DFT results

1. oxygen vacancy in amorphous InGaZnO4 (cooling rate 3 K/ps), averaged over sites: DFT-r2SCAN (remark: a learned potential made the glass; not checked against measurements; the RPA puts such levels lower in energy; leaves out sites that trap nothing, so probably too deep for the whole film; some of its traps are shallow in r2SCAN, and may ionise in a larger cell) (0/2+) thermodynamic transition level below the conduction band edge -0.37 eV
2. an O vacancy in amorphous Ga-Zn oxide (Ga:Zn = 1:1), mean over 6 sites with 1 Ga + 2 Zn around the O site: DFT-HSE06 (remark: a learned potential made the glass; not checked against measurements; the RPA puts such levels lower in energy) (0/2+) thermodynamic transition level below the conduction band edge 0.27 eV, E_CBM − ε(+2/0), with any energy-lowering hop made in each charge state 0.26 eV